[B3LYP-D4/C-PCM] GeS2 cluster GeH2(OH)-SGeH3, first transition state of aqueous Ge-S bond oxidation by H2O2, 3 further explicit waters, etchant at 1 mol/L, multistep oxidation; at this point: S-O forms and O-O breaks: Ge–S distance to the leaving group = 2.290 Å, magnitude of the imaginary wavenumber = 447 1/cm